Calculated properties

## amorphous HfO2 with 6.7 OH per nm², surface O atom (bonded to 3 Hf; 3.8 Å below the adsorbate-free surface's top heavy atom) beside reacted Al(NMe2)3 (turned into C6H19AlN3 (with H from the slab, on Hf and O)), coverage 0.84 per nm²
r2SCAN+rVV10 results
remark: one small patch, and a learned potential made the glass; other products may be lower
shortest bond length O-Hf: 1.97 Å
longest bond length O-Hf: 2.23 Å